DFT results

Calculations on subsurface N interstitial in W(100) (N areal density 1.2 nm⁻², energetically preferred site between 2.15 and 4.3 Å deep) with RPBE on rescaled rev-vdW-DF2 geometries (remark: the same calculation in rev-vdW-DF2 missed its lab check on pure metals) yield a nitrogen absorption energy (gas reference: NH$_{3}$ minus 3/2 H$_{2}$, negative for exothermic uptake) of 2.27 eV and an energy referenced to nitrogen adsorbed on the surface of 3.09 eV.
Calculations on a surface Rh atom (bonded to 9 Rh, and to Cl and W of the adsorbate; 0.1 Å above the adsorbate-free surface's top heavy atom) beside reacted WOCl4 (split into Cl2OW (on Rh) and 2 × Cl (on Rh)) on bare Rh(111) (coverage 1.01 per nm²) with r2SCAN on r2SCAN+rVV10 geometries (remark: other products may be lower) yield a ground-state q$_{Bader}$(Rh) of -0.06 e and a q$_{Bader}$(Rh) with the core hole (hole charge included) of -0.16 e.
Calculations on a Mn adatom on bare InAs(110) with r2SCAN+rVV10 (remark: a lower site may have been missed; the adatom is metastable, as it's lower once it enters or rearranges the surface) yield a d(ad–As), shortest, most stable site of 2.69 angstrom, a h$_{ad}$ at the global-minimum site (zero at the clean surface's outermost atom) of 0.13 angstrom, a QTAIM (Bader) charge at the minimum-energy site of 0.77 e and a size of the adatom's Hirshfeld spin moment at its lowest-energy binding site of 4.59 μB.
With r2SCAN ΔSCF on r2SCAN+rVV10 geometries, we obtain for a Se atom (in HSe; bonded to H, and to Ge of the surface) of reacted H2Se (split into HSe (on Ge) and H (on Ge)) on bare Ge(100), with buckled dimers (p(2×2)) (coverage 0.78 per nm²) (remark: not checked against measurements; other products may be lower) a ΔBE(Se 3d5/2) vs. gas-phase H$_{2}$Se (reference Se bonded to 2 H) of -3.43 eV, an initial-state term of ΔE$_{B}$(Se 3d5/2) relative to Se attached to 2 H in H$_{2}$Se gas of -0.39 eV and a final-state contribution to the Se 3d5/2 core-level shift relative to Se bonded to 2 H in gas-phase H$_{2}$Se of -3.04 eV.
Calculations on $\mathrm{Rh_{Ge}}$ in rutile germanium oxide (lowest-energy structure taken separately for each charge) with HSE06 hybrid DFT (remark: the supercell may bias an open shell's anisotropy; not checked against measurements) yield a strain derivative of the defect formation energy, dE_f/dε, for biaxial tension in the (001) plane, q = +1, E$_{F}$ at the VBM of -34 meV/% and a strain derivative of the defect formation energy under uniaxial tension along [100], charge state +1, Fermi level at the VBM of -9 meV/%.
Calculations on a Ga atom (neighbours O at 1.78, 1.84, 1.86 and 1.97 Å; nearest metal Ga at 2.94 Å; 3.69 Å from the defect) at an O vacancy with one H 3.6 Å away (charge 0; as H on metal; the missing O was bonded to 1 In, 2 Ga and 1 Zn; the metals nearest to the vacant site are Ga at 1.8 Å, Zn at 2.7 Å, Ga at 3.0 Å, Ga at 3.4 Å and Ga at 3.7 Å) in low-density a-InGaZnO$_{4}$ model with ρ = 4.75 g·cm⁻³ with LAK on r2SCAN geometries (remark: a learned potential made the glass; this form is never the stable one in HSE06) yield a s-orbital spin population in the atom's PAW sphere of 0.002 electrons, a n$_{p}$↑ − n$_{p}$↓ within the atomic PAW sphere of 0.003 electrons and a d contribution to the atomic spin moment inside the PAW sphere of 0.001 electrons.
With rev-vdW-DF2, we obtain for an ordered monolayer of the alkyne C12H5F17 (C-H* + R-C≡CH → C-CH=CHR*, R = 1H,1H,2H,2H-perfluorodecyl) on H-terminated diamond(111), with one H on each top C atom (molecular coverage 2.61 nm⁻², 1 per periodic cell) (remark: not checked against measurements) an energy change per molecule on reaction of the gas with the uncoated surface (negative if energy is released) of -1.78 eV and a SAM formation energy per area vs the unfunctionalized surface and gas-phase precursor (favorable when negative) of -4.6 eV/nm².
Calculations on AlH(CH$_{3}$)$_{2}$(ad) → Al(CH$_{3}$)$_{2}$(ad) + H(ad) on Al/Sc-terminated Al$_{3}$Sc(111) precovered with 8.6 × 10¹⁴ Br atoms/cm² (surface cell area 1.16 nm²) with rev-vdW-DF2 (remark: this method missed its lab check on clean surfaces' barriers; the saddle has no imaginary mode on a rigid slab; it binds differently on the clean surface) yield an E$_{TS}$(covered) − E$_{TS}$(clean), both relative to the gas phase of 0.82 eV.
With r2SCAN with half a core hole, we obtain for an O atom (neighbours Ga at 1.83 Å (which has 4 O), Ga at 1.83 Å (4 O), Zn at 1.95 Å (4 O)) in amorphous gallium zinc oxide with an atomic Ga:Zn ratio of 1:1 (quenched structure 5, no defects, broadening of 1 eV, energy axis shifted so the ZnO peak matches experiment) (remark: such values missed their lab check; a learned potential made the glass) an O K-edge absorption threshold (taken at a cross-section of 0.25 Mb) of 533.01 eV, a centroid energy of the O K-edge absorption spectrum between 528 and 548 eV of 539.23 eV, an O K-edge XANES peak energy (peak 1 of 2) of 537.3 eV and a photon energy of O K-edge absorption peak 2 of 2 of 544.8 eV.
With r2SCAN+rVV10//rev-vdW-DF2, we obtain for the reaction Ir(C2H4)2(Cp)* + H* → Ir(C2H4)2* + CpH* on Ir(211) precovered with 5.5 H per nm² (surface cell area 1.82 nm²) (remark: the same calculation in rev-vdW-DF2 missed its lab check on clean surfaces' barriers; an adsorbate's ring lies on the surface, and has nearly left its metal; an earlier saddle may be higher) an E$_{act}$ vs. separately adsorbed reactants of 0.76 eV.
With PBEsol on rescaled r2SCAN geometries, we obtain for a freestanding 2.9 nm (0001) film of rhenium [P6$_{3}$/mmc, No. 194] (conduction along [11-20] at 300 K, 13 atomic planes thick) (remark: not checked against measurements; a lower magnetic state may have been missed) a G$_{ball}$/W (ΔE$_{F}$ = -0.2 eV) of 47.7 G₀/nm, a G$_{ball}$/W (ΔE$_{F}$ = -0.1 eV) of 44.7 G₀/nm, a G$_{ball}$/W (ΔE$_{F}$ = +0.1 eV) of 39.8 G₀/nm and a G$_{ball}$/W (ΔE$_{F}$ = +0.2 eV) of 38.9 G₀/nm.
Calculations on $\mathrm{P_{i}}$ in tantalum monocarbide [Fm-3m, No. 225] (minimum-energy P_C kick-out configuration, P adjacent to 1 C, C host atoms displaced from lattice sites, P from P2 gas) with RPBE on rescaled r2SCAN geometries (remark: not checked against measurements; the small cell strains the interstitial, raising its energy) yield an energy of solution ΔE$_{sol}$ (ZPE not included) of 6.24 eV and a ZPE-corrected solution energy (ZPE from r2SCAN) of 6.29 eV.
Calculations on the reaction CoH(PF3)2* → CoH(PF3)* + PF3* on Co/Si-terminated CoSi2(110) with harmonic transition-state theory on r2SCAN+rVV10//rev-vdW-DF2 (remark: the same calculation in rev-vdW-DF2 missed its lab check on barriers) yield a log10 of the rate constant of the forward reaction in s⁻¹ at 200 °C of 4.3, a log10 of the rate constant of the forward reaction in s⁻¹ at 300 °C of 5.9, a log10 of the rate constant of the forward reaction in s⁻¹ at 400 °C of 6.9 and a log10(k$_{rev}$/s⁻¹) at 300 °C, per site at unit coverages of -3.3.
Calculations on the reaction InMe2* → InMe* + Me* (further dissociation; following InMe3 → InMe2* + Me*; the grafted In is bonded to one N of the surface) on bare TiN(100) facet (1.16 nm² surface cell) with transition-state theory on rev-vdW-DF2//r2SCAN+rVV10 (remark: not checked against measurements; its electronic state is in doubt; the reference surface relaxed to a lower form) yield a log10 of the rate constant in s⁻¹ at 100 °C of 11.6, a log10 of the rate constant in s⁻¹ at 200 °C of 11.8, a log10 of the rate constant in s⁻¹ at 300 °C of 11.9 and a log10 of the rate constant in s⁻¹ at 400 °C of 12.0.
Calculations on the etch step (*NH)(*O)Si(OH)2 + H2O(g) → (*NH)Si(OH)3 + *OH (H2O breaking the Si-O back bond, with a neighbouring group of the surface as the proton's relay; once the site has reacted with 1 H2O) on NH$_{2}$/OH/NH-terminated a-Si$_{2}$N$_{2}$O (1.7, 3.4 and 3.4 groups/nm², respectively) (Si center with bond distances of 1.62, 1.63 and 1.66 Å to O and 1.71 Å to N before reaction, 1.66 Å bond cleaved, 1.18 nm² simulation cell) with rev-vdW-DF2//r2SCAN+rVV10 (remark: not checked against measurements; one patch of a glass that a learned potential made; one site of one small amorphous model; the surface is metastable, as it has a lower form) yield an E$_{ads}$ of the reactant (negative if bound) of -0.73 eV and an energy of reaction from isolated reactants to product at the most favorable site sampled of -0.22 eV.
With PBEsol on HSE06 geometries, we obtain for $\mathrm{Tc_{In}}$ in bixbyite indium sesquioxide [Ia-3, No. 206] (charge +2, spin 1, on the In site with 6 O at a mean 2.19 Å, about C2 symmetry, nucleus: In with 6 O at 2.10 to 2.32 Å, 3.87 Å from the atom with the most spin, mean of 2 alike) a quadrupolar coupling constant C$_{Q}$ of ¹¹⁵In of -163 MHz and a local spin population from Voronoi analysis of 0.002 electrons.
Calculations on the aqueous half-reaction [WOF5(OH)]²⁻ + H⁺ + e⁻ ⇌ [WOF5]²⁻ + H2O with ωB97M-V/SMD//B3LYP-D4 with no outer waters (remark: this method missed its lab check; the method's mean absolute error on like measurements is 0.49 V) yield a standard electrode potential relative to the standard hydrogen electrode (SHE) of 0.43 V.
With rev-vdW-DF2, we obtain for an ordered monolayer of the phosphonic acid C6H7O3P (R-PO(OH)2 → RPO3H* + ½ H2, R = phenyl) on clean (110) facet of RuAl (molecular coverage 3.99 nm⁻², 2 per periodic cell) (remark: this kind of calculation missed its lab check; r2SCAN+rVV10's magnetism here may be an artefact) a z$_{max}$(molecules) − z$_{max}$(uncoated surface), excluding H atoms of 6.9 angstrom.
Calculations on an O atom (bonded to 1 In, 1 Ga and 2 Zn; 3.16 Å from the defect) at an O vacancy holding one H (charge -1; as H on metal; the missing O was bonded to 2 In and 2 Zn; nearest metals Zn at 1.7 Å, Zn at 2.0 Å, In at 2.3 Å, In at 2.4 Å and Ga at 3.5 Å) in amorphous InGaZnO_x (In/Ga/Zn molar ratio 5/1/3) with r2SCAN meta-GGA (remark: such values missed their lab check; a learned potential made the glass; it may ionize in a larger cell; metals trap two of the electrons, and in HSE06 such forms are almost never as stable as charge +1) yield a ¹⁷O quadrupolar coupling constant C_Q of -3.49 MHz and a η$_{Q}$ of 0.32.
With r2SCAN + T-matrix and Boltzmann transport, we obtain for $\mathrm{W_{Ga}}$ in zinc-blende gallium antimonide (charge state +1, 2 unpaired electrons, free-carrier scattering neglected, defect concentration 1 × 10²⁰ cm⁻³) (remark: this method missed its lab check on dopants that give free carriers; leaves out scattering by the defect's spin or reorientation) an average defect scattering rate of 0.5 THz phonons from mass contrast alone of 0.058 ns⁻¹, an average defect scattering rate of 1 THz phonons from mass contrast alone of 2.3 ns⁻¹, an average defect scattering rate of 1.5 THz phonons from mass contrast alone of 41 ns⁻¹, an average defect scattering rate of 2 THz phonons from mass contrast alone of 18 ns⁻¹ and an average defect scattering rate of 3 THz phonons from mass contrast alone of 3.7 ns⁻¹.
With r2SCAN+rVV10, we obtain for the band of the O-H stretch of hydrogen-bonded OH bonded to Si (the higher in wavenumber of 2 such; one mode per cell) at the reacting site before the step O-H* + SiMe3(NEt2) → O-SiMe2(NEt2)* + CH4 on a-SiO$_{2}$ (4.1 OH/nm²) (cell area 1.5 nm²) (remark: one small patch, and a learned potential made the glass) a d$_{avg}$ of the bonds involved in the stretching mode of 0.972 angstrom, a Cartesian harmonic force constant k coupling the two atoms along their bond of 44.4 eV/Å² and a HB length (H...O) of 1.90 angstrom.
Calculations on MgZnO$_{2}$ in space group Pmc2₁ with 3.12% Ce substitution on the Mg sublattice, 6.6×10²⁰ cm⁻³ (atomically ordered alloy, neutral dopants on a regular lattice, r2SCAN cell of the dopant-free crystal, SOC off) with TASK on r2SCAN geometries (remark: not checked against measurements) yield a rigid-band Fermi level above the CBM of the pristine host at the same electron density of 0.687 eV and a rigid-band DOS at E$_{F}$ of the host at the same n-type carrier concentration of 1.6e+21 per eV per cm³.
Calculations on a vacant Si site near the boundary between Si$_{3}$N$_{4}$ and a Si(111) substrate (depth 1.7 Å in Si (interface 1), site coordinated by 4 Si) with HISS (remark: one site in one model; one charge is only metastable; the defect moves or rebonds away from this site; the same calculation in HSE06 missed its lab check) yield a thermodynamic charge-state transition energy (+2/0) from the top of the silicon valence band of -0.14 eV, a thermodynamic charge-state transition energy (+1/0) from the top of the silicon valence band of -0.51 eV, a thermodynamic charge-state transition energy (0/-1) from the top of the silicon valence band of 2.69 eV and a thermodynamic charge-state transition energy (0/-2) from the top of the silicon valence band of 2.10 eV.
With LAK on r2SCAN geometries, we obtain for an O atom (of a hydroxyl; neighbours Zn at 2.01 Å (which has 4 O), Zn at 2.10 Å (5 O), Zn at 2.11 Å (4 O); H at 0.974 Å; 0.97 Å from the defect) at interstitial H (charge -1; as a hydroxyl; nearest metals Zn at 2.4 Å, Zn at 2.4 Å, Zn at 2.6 Å, Zn at 2.8 Å and In at 2.9 Å) in amorphous indium zinc oxide with an atomic In:Zn ratio of 1:5 (remark: such values missed their lab check; a learned potential made the glass; it may ionize in a larger cell; metals trap two of the electrons, and in HSE06 such forms are almost never as stable as charge +1) a ¹⁷O quadrupolar coupling constant C_Q of -6.38 MHz and a η$_{Q}$ of 0.39.
With harmonic transition-state theory on rev-vdW-DF2, we obtain for the reaction AlH(CH3)2* → Al(CH3)2* + H* on Al-terminated γ-TiAl(110) precovered with 4.4 N(CH3)2 per nm² (surface cell area 1.37 nm²) (remark: this method missed its lab check on clean surfaces' barriers; the layer rearranges into a higher form than its reference, and a lower one may exist; an adsorbed state may be short-lived) a log10 of the rate constant of the forward reaction in s⁻¹ at 200 °C of 13.0, a log10 of the rate constant of the forward reaction in s⁻¹ at 300 °C of 13.1 and a log10 of the rate constant of the forward reaction in s⁻¹ at 400 °C of 13.1.
With r2SCAN meta-GGA, we obtain for VSi2 [P6222] (C40 structure, in tension along [10-10], other stresses relaxed) a V-Si bond length (most elongated bond of this type) under a tensile strain of 0% of 2.648 angstrom, a V-Si bond length (most elongated bond of this type) under a tensile strain of 1% of 2.679 angstrom, a V-Si bond length (most elongated bond of this type) under a tensile strain of 2.5% of 2.725 angstrom, a V-Si bond length (most elongated bond of this type) under a tensile strain of 5% of 2.805 angstrom, a V-Si bond length (most elongated bond of this type) under a tensile strain of 7.5% of 2.888 angstrom and a V-Si bond length (most elongated bond of this type) under a tensile strain of 10% of 2.975 angstrom.
Calculations on strontium and tantalum co-doped o-Hf$_{0.5}$Zr$_{0.5}$O$_{2}$ (Pbcn), dopant contents 6.25% Sr and 12.5% Ta of cation sites (zero stress, one Hf$_{13}$Zr$_{13}$Ta$_{4}$Sr$_{2}$O$_{64}$ special quasirandom structure (SQS)) with r2SCAN meta-GGA (remark: not checked against measurements) yield an energy referenced to the polar Pca21 structure of 8.5 meV per formula unit.
With LAK on r2SCAN geometries, we obtain for an In atom (bonded to 6 O; 3.98 Å from the defect) at an O vacancy with one H 2.3 Å away (charge -1; as H on metal; the missing O was bonded to 1 In, 2 Ga and 1 Zn; the metals nearest to the vacant site are Ga at 1.6 Å, In at 1.7 Å, Ga at 2.5 Å, Zn at 2.6 Å and In at 3.7 Å) in amorphous InGaZnO_x (In/Ga/Zn molar ratio 1/2/1) (remark: such values missed their lab check, which had only other elements; a learned potential made the glass; metals trap two of the electrons, and in HSE06 such forms are almost never as stable as charge +1; the sign means little, as η is near 1) a ¹¹⁵In NQCC (C_Q) of 283 MHz.
With r2SCAN with HSE06 band edges, we obtain for Gd on W's site in WO3 [P21/c] (remark: a further charge may be stable) a most positive thermodynamically stable charge state of -1 e and a lowest stable defect charge state of -3 e.
With HSE06 hybrid DFT, we obtain for $\mathrm{Hf_{Al}}$ in θ-aluminium oxide [C2/m, No. 12] (charge 0, spin 1/2, on the Al site with 6 O at a mean 1.93 Å, about Cs symmetry, nucleus: O with 3 Al at 1.75 to 1.88 Å, 3.43 Å from the atom with the most spin) an oxygen-17 hyperfine interaction tensor eigenvalue closest to zero of -26.4 MHz, an intermediate-magnitude principal value of the ¹⁷O hyperfine tensor of -26.5 MHz, an oxygen-17 hyperfine interaction tensor eigenvalue farthest from zero of -34.5 MHz and a core-polarization contribution to the ¹⁷O isotropic hyperfine coupling constant of 1.50 MHz.
Calculations on Cr segregated at the Σ3 (112)[1-10] symmetric tilt grain boundary in fcc Cu (Cu substitutional site, 2.0 Å off the boundary plane, 1 solute/0.63 nm²) with r2SCAN meta-GGA (remark: this method missed its lab check) yield an E$_{seg}$ vs. substitutional solute in bulk Cu (E$_{seg}$ < 0: segregation favored) of 0.08 eV.
Calculations on the reactant complex (RC) of the protolysis RuCl2(CO)3(g) + HCOOH(g) → Ru(HCOO)Cl(CO)3(g) + HCl(g) (singlet spin state) with ωB97X-D3(BJ) yield a distance between the H and Cl atoms that become bonded in the reaction of 2.00 angstrom and a Mayer bond order of the new H–Cl bond made by the reaction of 0.17.